First-principles data

Crystal; Symmetry; System; Method; Result
cubic SrBa2SeO6; Fm-3m, #225; -; hybrid DFT (HSE06); "lattice parameter a 8.355 Å; density 6.119 g/cm^3; average nearest-neighbour interatomic distance 2.090 Å; min. internuclear distance 1.798 Å"
Ca2AgTeO6; P1; S substituting for O (site 4 of 6), 1 in 18; DFT (PBEsol); "lattice parameter a 5.457 Å; unit cell dimension b 5.785 Å; c-axis lattice parameter 5.904 Å; relative change in volume per atom 4.135 %"